First-principles data

compound	symmetry	system	functional	remark	result
reaction Ti(CH3)Cl3* → TiCl3* + CH3* on Si-terminated C54-TiSi2(111) precovered with 8.8 CH3 per nm²	-	lateral cell area: 1.36 nm²	RPBE//rev-vdW-DF2	the surface itself rearranges; the layer rearranges into a higher form than its reference, and a lower one may exist; may include a further rebuilding of the surface; only an estimate, as no saddle converged; it binds differently on the clean surface	TS energy shift, covered minus clean surface, gas-referenced 3.11 eV
H$_2$ on the Ir(211) surface at a hexafluoroacetylacetonate precoverage of 2.2 nm⁻²	-	1.82 nm² cell, hfac: hexafluoroacetylacetonate	RPBE//rev-vdW-DF2	the same calculation in rev-vdW-DF2 missed its lab check on clean surfaces; it may split as it lands	adsorption energy, with more negative values meaning stronger binding 0.07 eV
a free-standing (100) film of 6 cation layers cut from body-centred tetragonal (P42/mnm) AlN	-	indexed on a 5.3 × 5.3 × 3.1 Å cell, 2×1 cell, with 2 H2O taken up on each face per 33 Å² cell	LDA on r²SCAN+rVV10 geometries	not checked against measurements; sensitive to the arrangement of H	size of the vacuum-level shift from one face to the other 0.00 eV
amorphous InGaO_x (In/Ga = 3/1)	-	In atom (bonded to 6 O; 3.50 Å from the defect) at an O vacancy holding two H (charge +2; as one H on metal and a hydroxyl; the missing O was bonded to 2 In and 2 Ga; nearest metals Ga at 1.8 Å, In at 2.4 Å, Ga at 2.4 Å, In at 2.4 Å and Ga at 3.4 Å)	LAK on r²SCAN geometries	such values missed their lab check, which had only other elements; a learned potential made the glass	nuclear quadrupole interaction constant C_Q(¹¹⁵In) 100 MHz
aqueous half-reaction [WOF(OH)$_2$(H$_2$O)$_2$] + e⁻ ⇌ [WF(OH)$_4$(H$_2$O)]⁻	-	-	r²SCAN-D4/SMD//B3LYP-D4 with no outer waters and a literature proton hydration energy	the same calculation in ωB97M-V/SMD missed its lab check; the method's mean absolute error on like measurements is 0.26 V	standard electrode potential vs SHE -1.54 V
dissociation of adsorbed SiClF$_3$ into adsorbed SiClF$_2$ and F on Mo/Si-terminated tetragonal MoSi$_2$(110)	-	-	RPBE//rev-vdW-DF2	not checked against measurements	reaction energy for separately adsorbed reactants and products -0.41 eV
H-precovered InN(0001)	-	reaction GaCl(g) + H* → GaHCl* (insertion in a surface bond) at a surface In atom, H adatoms at 0.75 per surface atom, 1.30 nm² cell	transition-state theory on r²SCAN+rVV10	not checked against measurements	log10 of the rate constant in s⁻¹ from the adsorbed state at 400 °C 3.5; log10 of the rate constant in s⁻¹ from the adsorbed state at 550 °C 5.2; log10 of the rate constant in s⁻¹ from the adsorbed state at 700 °C 6.3
amorphous In-Zn oxide (In:Zn = 5:1)	-	O atom (neighbours In at 2.13 Å (which has 5 O), In at 2.14 Å (5 O), In at 2.25 Å (6 O), In at 2.37 Å (6 O)), defect-free, quenched sample 1, rearranged to a lower form, 1 eV broadening, energy scale calibrated to ZnO's measured peak	r²SCAN with a full core hole	such values missed their lab check; a learned potential made the glass	O K-edge absorption threshold (taken at a cross-section of 0.25 Mb) 531.62 eV; centre of gravity of the oxygen K-edge X-ray absorption spectrum over 528–548 eV 537.89 eV; energy position of peak 1 of 2 in the O K-edge X-ray absorption near-edge structure 533.6 eV; O K-edge NEXAFS peak energy (2nd peak out of 2) 537.8 eV
B adatom on Ta(110)	-	-	transition-state theory on PBEsol with r²SCAN+rVV10's prefactor	the same calculation in r2SCAN+rVV10 missed its lab check on barriers	hopping rate per path in the easiest direction at 25 °C 9.6e-06 s⁻¹; hopping rate per path in the easiest direction at 100 °C 0.038 s⁻¹; hopping rate per path in the easiest direction at 250 °C 490 s⁻¹; hopping rate per path in the easiest direction at 400 °C 94000 s⁻¹
α-cristobalite SiO$_2$(101) slab with 4.9 single Si–OH groups per square nanometer of surface	-	reaction O-Ti(C5H5)(NMe2)2* + NH3 → O-Ti(C5H5)(NH2)(NMe2)* + HNMe2 (co-reactant's ligand exchange; following O-H* + TiCp(NMe2)3 → O-Ti(C5H5)(NMe2)2* + HNMe2; the grafted Ti is bonded to one O of the surface), lateral cell size 1.63 nm²	transition-state theory on HSE06-D3(BJ)//r²SCAN+rVV10	r2SCAN+rVV10 missed its lab check on barriers; a higher saddle may lie on the way	log10 of the rate constant (s⁻¹) for reaction from the adsorbed state at 300 °C 2.0; log10 of the rate constant (s⁻¹) for reaction from the adsorbed state at 400 °C 3.4
monoclinic HfO$_2$	P2$_1$/c, No. 14	complex of barium replacing hafnium and nitrogen replacing oxygen, charge -1, on the O site with 3 Hf at 2.04 to 2.14 Å, atom: Hf with 6 O at 1.99 to 2.79 Å and 1 N at 2.06 Å, 2.1 Å from the defect	HSE06 ΔSCF on r²SCAN geometries	such values missed their lab check, which had only other elements; the frozen core may make Hf's shifts 10 to 20% too large	Hf 4f core-electron binding energy shift (ΔCEBE) relative to the pristine lattice -0.42 eV
bcc Mo symmetric tilt Σ9 (114)/[1$\bar{1}$0] GB with Rh solute	-	0.84 nm² per solute atom	PBEsol	only its sign in r2SCAN was checked against measurements	Δ(2γ_int) per solute atom in the Rice-Wang model, solute at its most stable site on either fracture surface (negative = embrittling) -0.12 eV
amorphous GaZnO_x (Ga/Zn = 2/1)	-	Ga atom (bonded to 5 O; 3.56 Å from the defect) at an O vacancy (charge +2; the missing O was bonded to 2 Ga and 2 Zn; nearest metals Ga at 2.1 Å, Zn at 2.2 Å, Ga at 2.4 Å, Ga at 3.5 Å and Zn at 3.5 Å)	HSE06 on r²SCAN geometries	such values missed their lab check; a learned potential made the glass; includes a lasting rearrangement of the glass	nuclear quadrupole coupling constant C_Q of ⁷¹Ga -5.2 MHz
zinc-blende CdTe	F-43m	As on Te's site next to P on Te's site, charge +2, C1 symmetry, local vibrational mode: the 2nd highest of 5 found about its light atoms, mainly a stretch of Cd-P	RPBE at r²SCAN's lattice	the defect has a further local mode, which wasn't calculated	harmonic frequency calculated in the 64-atom host supercell with one k-point 319 cm-1
Si atom inserted into amorphous TaN	-	initially placed in the largest voids and relaxed, averaged over sites	RPBE on r²SCAN geometries	the same calculation in r2SCAN missed its lab check; a learned potential made the glass; the glass settled further at some sites; a lower path may be missing; an estimate, as the glass settled further at some sites; single hops understate the barrier to diffusion	solution energy at the saddle point of the lowest-barrier hop, relative to bulk Si 2.23 eV
product complex of the gas-phase protolysis TaCp(CO)4 + HI → TaI(CO)4 + CpH	-	spin singlet	PBE0-D3(BJ)//ωB97X-D3(BJ)	not checked against measurements	relative enthalpy ΔH at 298 K (isolated reactants taken as zero) -4.2 kJ/mol
4H-SiC	P6$_3$mc, No. 186	complex of beryllium replacing silicon and fluorine replacing carbon, 4H phase, S = 1/2 center at the Si h site and C k site, net charge 0 e, local symmetry close to C1	DD-PBE0 on HSE06 geometries	this charge is never the stable one	sum of Be atomic spin populations 0.02 electrons; sum of C atomic spin populations 0.20 electrons; sum of F atomic spin populations 0.11 electrons; sum of Si atomic spin populations 0.66 electrons
ordered In$_{0.5}$Al$_{0.5}$P	P$\bar{4}$m2, No. 115	chromium replacing aluminum	DD-RSH-CAM	this method missed its lab check on levels	ZPL energy for electron capture by the 0 charge state 1.72 eV; reorganisation energy λ for electron capture by a centre of charge 0 0.26 eV; mean phonon energy of the q → q − 1 electron-capture transition with q = 0 37 meV; Huang–Rhys factor (lower bound) for electron capture in the 0 charge state 7.1; classical electron capture barrier ΔE$_b$ (initial charge 0) 2.02 eV; E$_{em}$ (radiative e⁻ capture, initial charge 0) 1.45 eV
diamond cubic Si	Fd$\bar{3}$m, No. 227	complex of substitutional tin and a fluorine interstitial, total magnetic moment 1 μB for q = 0 and 0 μB for q = -1, metastable configuration at q = 0	DD-r²SCAN	one charge is never the lowest (negative U); such barriers missed their lab check, and real ones can be far lower	non-radiative electron-capture barrier by Marcus theory, starting from charge state 0 0.78 eV; Marcus barrier for valence-band hole capture by the -1 charge state 0.02 eV
In(OH)$_2$(H$_2$O)-PH$_2$ cluster (model for InP) at the second transition state of aqueous In-P bond cleavage by acid hydrolysis with H$_3$O⁺	-	4 further explicit waters, etchant at 1 mol/L, hydrolysis; at this point: In-P breaks	ωB97M-V/SMD//B3LYP-D4	-	In-P WBO (bond to leaving group) 0.12; IAO atomic charge at the In centre 1.58 e; charge of the departing P atom in the intrinsic atomic orbital basis 0.08 e
the reaction AlCl3* → AlCl2* + Cl* on Al/Ni-terminated NiAl(110) precovered with 22.4 Ni per nm²	-	0.94 nm² cell	r²SCAN+rVV10//rev-vdW-DF2	the same calculation in rev-vdW-DF2 missed its lab check on clean surfaces' barriers; the surface itself rearranges; may include the slab's own magnetism; the program warned about an electronic state; the layer rearranges into a higher form than its reference, and a lower one may exist	activation energy (E$_a$) relative to the adsorbed reactant state 0.32 eV
Hf impurity at the Σ9 (221)[1$\bar{1}$0] symmetric tilt grain boundary in face-centered cubic Cu	-	0.77 nm² per solute atom	PBEsol	the same calculation in r2SCAN missed its lab check	solute segregation energy to the lowest-energy site from a substitutional site in bulk Cu (negative if bound) -0.60 eV
zero-bias MIM junction of FE HfO$_2$(001) (Pca2_1) with W(110) on both sides	-	8 cation planes thick, bcc W strained to fit the film, abrupt single-domain model, polarization counted from cubic fluorite, with 1/2 N added for each outermost cation at its top interface, polarized away from the top interface	PBEsol on r²SCAN+rVV10 geometries	not checked against measurements; includes any change in the interface's reconstruction	uncorrected N incorporation energy at the stoichiometric interface, referenced to N$_2$ at 0 K -2.15 eV per N added
diamond (C)	-	zinc interstitial, defect charge of +2	r²SCAN + T-matrix	not checked against measurements	lowest-lying phonon scattering resonance frequency, phase-shift derived, sharp or broad 4.3 THz
aqueous-phase attack of the HF$_2$⁻ ion that cleaves the Si–N bond of Si(NH$_2$)$_3$-NH$_2$ (a cluster representing silicon nitride)	-	4 additional explicit water molecules, 1 M etchant, associative pathway, not the lowest path found	LC-ωPBE-D3(BJ)/SMD//B3LYP-D4	this method missed its lab check; ωB97M-V's Si-N barriers are far below those from measured etch rates	effective activation Gibbs energy at 25 °C (maximum rise above the lowest preceding minimum, reactants included) 31.5 kJ/mol
atomic N on the stepped Ru(10-15) surface	-	the most weakly bound atom of an adsorbed layer of 9.9 N atoms/nm² (10 per cell), with the others left on the surface, most stable site	rev-vdW-DF2	metastable, as a structure with two adatoms bonded lies lower	N vibrational frequency (lowest of three modes, frozen lattice) 458 cm-1; N local vibrational mode (LVM) frequency, middle of three, host frozen 526 cm-1; N local vibrational mode (LVM) frequency, highest of three, host frozen 549 cm-1
gaseous SiF3(hmds)	-	name: (bis(trimethylsilyl)amino)trifluorosilane	binary-encounter-Bethe (BEB) theory on G0W0 levels//ωB97X-D3(BJ)	not checked against measurements	Maxwell-averaged electron ionisation rate coefficient ⟨σv⟩ at T$_e$ = 2 eV 4.5e-16 m³/s; Maxwell-averaged electron ionisation rate coefficient ⟨σv⟩ at T$_e$ = 3 eV 4.5e-15 m³/s; Maxwell-averaged electron ionisation rate coefficient ⟨σv⟩ at T$_e$ = 5 eV 3.4e-14 m³/s; Maxwell-averaged electron ionisation rate coefficient ⟨σv⟩ at T$_e$ = 10 eV 2e-13 m³/s
atomic S adsorbate on the Si-terminated Mo$_3$Si (110) facet	-	lowest-energy site at a coverage of 1.5 S/nm²	rev-vdW-DF2	-	S vibrational frequency (lowest of three modes, frozen lattice) 185 cm-1; S local vibrational mode (LVM) frequency, middle of three, host frozen 206 cm-1; S local vibrational mode (LVM) frequency, highest of three, host frozen 349 cm-1
Cl-doped amorphous In-Zn-O (one Cl_O, In:Zn = 2:1)	-	E$_F$ = E$_C$, with ½Cl$_2$ and ½O$_2$ as reference states	r2SCAN	a learned potential made the glass; not checked against measurements; some sites trap no further electrons	site-to-site standard deviation of the formation energy in charge state +1 0.43 eV
alpha-Al2O3	R-3c	Ge on Al's site next to N on O's site, charge +1, spin 1/2, about C1 symmetry, nucleus: N with 1 Ge at 1.85 Å and 3 Al at 1.92 to 2.10 Å, part of the defect and with the most spin	HSE06	-	local p-channel spin population (PAW-sphere projection) 0.532 electrons
amorphous oxide with a metal composition of In:Ga:Zn = 10:1:1	-	O atom (neighbours In at 2.05 Å (which has 6 O), In at 2.10 Å (5 O), In at 2.10 Å (5 O); 2.07 Å from the defect) at an O vacancy (charge +2; the missing O was bonded to 3 In; nearest metals In at 1.8 Å, In at 2.4 Å, In at 2.5 Å, In at 3.2 Å and In at 3.3 Å)	r2SCAN	such values missed their lab check; a learned potential made the glass; the sign means little, as η is near 1	nuclear quadrupole coupling constant C_Q of ¹⁷O 4.10 MHz; η (EFG) 0.82
one monolayer of PbGeTe$_2$ in the SnS structure type, oriented with Ge,Te above and Pb,Te below	-	after relaxation of an initially polar structure	r2SCAN	not checked against measurements	calculated energy gap 1.27 eV